Computed values

Crystal  Symmetry  Functional  Result
Sc$_8$P$_3$OS$_4$  R-3m  DFT-r2SCAN  electrons per atom (filled shells, Sc 3d) 1.8; band centre from the Fermi level (filled shells, Sc 3d) -3.41 eV; electrons per atom (filled shells, P 3p) 4.0; band centre from the Fermi level (filled shells, P 3p) -3.75 eV; electrons per atom (filled shells, O 2p) 5.0; band centre from the Fermi level (filled shells, O 2p) -5.74 eV
Ba2La3S6  C2/m  r2SCAN+rVV10  unscreened plasma energy of free electrons 2.24 eV; least unscreened plasma energy over polarisations 2.14 eV; lowest plasmon 1.05 eV; interband onset 3.18 eV; width of clear window above plasmon 2.13 eV; sunlight absorbed by an opaque piece 80 %